{"formula": "α-cristobalite SiO2(101) with 4.9 single silanols per nm²", "case": "etch step (*O)2ZrF2 + HF(g) → (*O)ZrF3···*OH (HF adding across the Zr-O back bond; once the site has reacted with 1 HF; Zr in place of the reacting Si atom; the site also has a dative bond to *OH), 1.63 nm² cell", "xc": "r2SCAN+rVV10", "remark": "this method missed its lab check on barriers", "ΔE‡ relative to the adsorbed state [eV]": 0.23, "transition-state energy relative to the separated reactants [eV]": -0.50, "barrier height for the reverse reaction [eV]": 0.30}
{"formula": "the reaction Ru(Me-amd)2* + O* → Ru(Me-amd)* + CH3NC(CH3)(O)NCH3* on Ru(10-15)", "case": "Me-amd: N,N'-dimethylacetamidinate", "xc": "RPBE//rev-vdW-DF2", "remark": "this method puts whole depositions too far uphill", "reaction energy for separately adsorbed reactants and products [eV]": 1.40}
{"formula": "Nb3Ir", "sg": "Pm-3n", "case": "r2SCAN structure", "xc": "r²SCAN", "G/A (ballistic) across (001) [×10¹⁵ S/m²]": 0.520, "G/A (ballistic) across (110) [×10¹⁵ S/m²]": 0.532, "G/A (ballistic) across (111) [×10¹⁵ S/m²]": 0.553}
{"formula": "OH⁻ formation from RuO(OH)2 by gas-phase DEA with loss of neutral RuO(OH)", "xc": "CCSD(T)//ωB97X-D3(BJ)", "remark": "not checked against measurements; some of this molecule's thresholds have a large triples correction; a ground state's spin is unsure", "minimum energy thermochemically required for the reaction at 0 K [eV]": 1.53}
{"formula": "amorphous Al2O3 with 7.2 OH groups/nm²", "case": "C atom (bonded to 3 H and Si; one of 3 alike) of intact adsorbed SiMe3(OMe), 0.90 nm⁻² coverage", "xc": "r2SCAN+rVV10", "remark": "one small patch, and a learned potential made the glass; the surface is metastable, as it has a lower form", "C–H bond length [Å]": 1.09, "C–Si bond length [Å]": 1.86, "height above the topmost non-hydrogen atom of the adsorbate-free surface [Å]": 2.1}
{"formula": "amorphous In-Ga-Zn oxide (In:Ga:Zn = 1:3:2)", "case": "O atom (of a hydroxyl; neighbours Zn at 2.04 Å (which has 4 O), In at 2.13 Å (5 O), Zn at 2.36 Å (5 O); H at 0.971 Å; 0.97 Å from the defect) at interstitial H (charge +1; as a hydroxyl; nearest metals Zn at 2.4 Å, Zn at 2.5 Å, In at 2.6 Å, Zn at 2.7 Å and Zn at 3.0 Å)", "xc": "r2SCAN with a full core hole", "remark": "such values missed their lab check; a learned potential made the glass", "change in oxygen K-edge X-ray absorption onset energy from that of the same atom without the defect [eV]": 1.57, "O K-edge absorption centroid shift relative to the same atom without the defect [eV]": 0.59}
{"formula": "ZnO (P63mc) with Si on 6.25% of the Zn sites (2.6×10²¹ cm⁻³)", "case": "periodic array of neutral dopants, at the undoped r2SCAN lattice, no spin-orbit coupling", "xc": "HSE06 on r2SCAN geometries", "remark": "this method missed its lab check", "optical band gap widening of the undoped host with the same number of electrons in the rigid-band model [eV]": 2.791, "m*_opt (undoped host, rigid bands, same electron concentration) [m_e]": 0.668, "unscreened plasma frequency ħω_p (rigid-band model of the undoped host, same electron density) [eV]": 3.31}
{"formula": "gaseous BMe(PH3)", "case": "name: methyl(phosphine)boron", "xc": "ωB97M-V without VV10//ωB97X-D3(BJ)", "remark": "not checked against measurements; a ground state's spin is unsure", "mean static electronic polarizability volume α′ [Å3]": 9.87}
{"formula": "Mo-terminated A15 Mo3Al(001) / 8.2 F atoms per nm² / AlMo2-terminated A15 Mo3Al(001) junction", "case": "stacking from bottom to top, close-packed rows parallel", "xc": "LAK + Landauer transport", "remark": "the same calculation in r2SCAN missed its lab check on sharp joins of pure metals; an idealized interface; a lower structure may exist", "AR [fΩ m²]": 3.16, "electron reflection coefficient R (mean) [%]": 64.7, "Landauer conductance per unit area [×10¹⁵ S/m²]": 0.2047}
{"formula": "ZrO2 in the polar orthorhombic Pca2_1 structure doped with Si at 6.25% of cation sites and containing uncompensated O vacancies at 3.12% of O sites", "case": "σ = 0, single SQS configuration, Zr30Si2O62", "xc": "r2SCAN+rVV10", "remark": "not checked against measurements", "bulk modulus (Voigt–Reuss–Hill average) [GPa]": 200, "shear modulus G (VRH) [GPa]": 88}
{"formula": "Al2O3 layer on the (001) surface of germanium", "case": "mean line of the regular O atoms inside the amorphous Al2O3 in a stack", "xc": "PBEsol ΔSCF on HSE06 geometries", "remark": "one small model of the interface", "O 1s core-electron binding energy (CEBE) from the Ge VBM, anchored to one measured line [eV]": 531.19}
{"formula": "the gas-phase reaction WF6 + Si(CH3)(OSiH3)3 → W(CH3)F5 + SiF(OSiH3)3", "case": "second reactant: a molecular model of a methyl; surface modeled: a low-k organosilicate", "xc": "ωB97X-D3(BJ)", "activation entropy ΔS‡ at 298 K and 1 bar for the singlet pathway from isolated reactants [J/(mol K)]": -203.0, "ZPE(TS) − ΣZPE(isolated reactants) for the singlet path [kJ mol⁻¹]": 6.6}
{"formula": "isolated neutral H–Zr atom pair", "case": "Φ = V/V_C, with V_C the bare-nucleus Coulomb repulsion, lowest electronic state found", "xc": "scalar-relativistic r2SCAN", "remark": "not checked against measurements; r2SCAN's free Zr atom has a configuration that isn't the lowest in CCSD(T)", "screening function χ at an internuclear separation of 1.5 Å": -0.00473}
{"formula": "3C-SiC", "sg": "F-43m", "case": "Ru on Si's site", "xc": "G0W0@r2SCAN + r2SCAN relaxation energies", "remark": "less sure for a partly filled d or f shell; not converged with the cell's size; not checked against measurements", "E(0/+) - E_VBM [eV]": 1.09}
{"formula": "adsorbed CHNH on Si–Ti-terminated C54-TiSi2(131) (lattice constants ordered a < b < c)", "xc": "RPBE//rev-vdW-DF2", "remark": "the same calculation in rev-vdW-DF2 missed its lab check", "E_form (ref. CH4(g), NH3(g), H2(g)) [eV]": 1.34}
{"formula": "loss of H⁻ from SnH3I on gas-phase electron attachment to leave neutral SnH2I", "xc": "CCSD(T)//ωB97X-D3(BJ)", "remark": "not checked against measurements", "minimum energy thermochemically required for the reaction at 0 K [eV]": 2.38}
{"formula": "reaction 57/4 Mo3Si(s) + MoH2Cp2(g) → 19/4 Mo5Si3(s) + 10 Mo2C(s) + 6 H2(g)", "xc": "rev-vdW-DF2", "remark": "this method missed its lab check, putting depositions too far uphill", "reaction energy (electronic) [eV]": -3.91, "reaction Gibbs energy at 200 °C with all gaseous species at partial pressures of 1 bar [eV]": -8.16, "reaction Gibbs energy at 300 °C with all gaseous species at partial pressures of 1 bar [eV]": -8.78, "reaction Gibbs energy at 400 °C with all gaseous species at partial pressures of 1 bar [eV]": -9.41}
{"formula": "hydroxylated monoclinic ZrO2(-111), with 4.5 bridging OH per nm²", "case": "C atom (in C3H5O2; bonded to 3 H and C) of reacted EtCOOH (split into C3H5O2 (on Zr) and H (on O)), coverage 0.75 per nm²", "xc": "r2SCAN on r2SCAN+rVV10 geometries", "remark": "other products may be lower", "ground-state partial charge on C from Bader analysis [e]": -0.01, "QTAIM charge of C in the presence of the core hole, including the hole's charge [e]": -1.10, "gain in QTAIM electron population of the adsorbate due to the core hole (exaggerates the charge transfer)": 0.10}
{"formula": "TaF5_ad + H_ad → TaF4_ad + HF_ad on TaN(10-11) (ε phase, N-terminated)", "xc": "harmonic transition-state theory on RPBE//rev-vdW-DF2", "remark": "a lower path, on which other bonds change too, may exist; only an estimate, as no saddle converged; a reactant or product has no intact minimum", "log10 of the forward rate constant in s⁻¹ at 200 °C, per site at unit coverages": -18.8, "log10 of the forward rate constant in s⁻¹ at 300 °C, per site at unit coverages": -13.1, "log10 of the forward rate constant in s⁻¹ at 400 °C, per site at unit coverages": -9.1}
{"formula": "the reaction Al(acac)* → Al* + acac* on Al/Co-terminated CoAl(110)", "case": "acac: acetylacetonate", "xc": "rev-vdW-DF2", "remark": "this method missed its lab check", "E_TS − E_IS, with the adsorbed reactant as initial state [eV]": 1.79}
{"formula": "amorphous oxide with a metal composition of In:Ga:Zn = 2:1:1", "case": "Ga atom (bonded to 4 O; 3.07 Å from the defect) at interstitial H (charge -1; as a hydroxyl; nearest metals Ga at 2.4 Å, Zn at 2.5 Å, In at 2.6 Å, Zn at 2.7 Å and Ga at 3.1 Å)", "xc": "r²SCAN", "remark": "such values missed their lab check; a learned potential made the glass; metals trap two of the electrons, and in HSE06 such forms are almost never as stable as charge +1; includes a lasting rearrangement of the glass", "⁷¹Ga quadrupole coupling constant (C_Q) [MHz]": 17.2, "electric field gradient asymmetry parameter": 0.20}
{"formula": "wurtzite ZnO", "sg": "P63mc", "case": "Pd on Zn's site, net spin 2 μB at charge +2 and 3 μB at charge +1", "xc": "HISS", "remark": "a lower electronic state was found; such values missed their lab check", "vertical emission energy for radiative capture of an electron by the defect in charge state +2 [eV]": 1.40, "Franck-Condon photoionization energy for hole release from charge +2 [eV]": 2.06}
{"formula": "tetragonal (P42/nmc) HfO2 with Ca on 3.12% of the cation sites and compensating vacancies on 1.56% of the O sites", "case": "clamped to the polar phase's (001) plane at -3% biaxial strain, in its own lowest orientation, one quasi-random Hf31CaO63 cell", "xc": "GGA-PBEsol", "remark": "not checked against measurements", "shortest lattice parameter of the pseudocubic cell [Å]": 4.870, "middle pseudocubic lattice parameter [Å]": 5.075, "largest of the three pseudocubic cell lengths [Å]": 5.212}
{"formula": "cubic Sc2O3", "case": "N_O, charge state -1", "xc": "r²SCAN", "Bader effective charge of an individual Sc atom at a distance of 2.0 Å from the defect center [e]": 2.02, "Sc Bader charge averaged over 3 atoms located 2.1 Å from the center of the defect [e]": 2.02, "O Bader charge averaged over 4 atoms located 2.8 Å from the center of the defect [e]": -1.38, "Bader effective charge of an individual O atom at a distance of 2.9 Å from the defect center [e]": -1.38, "O Bader charge averaged over 2 atoms located 3.2 Å from the center of the defect [e]": -1.38, "O Bader charge averaged over 2 atoms located 3.3 Å from the center of the defect [e]": -1.38}